Calculated properties

Calculations on a 2D sheet of GaTeCl (No. 58) (1 layer thick) with HSE06@PBE yield a VBM depth below vacuum of 7.03 eV.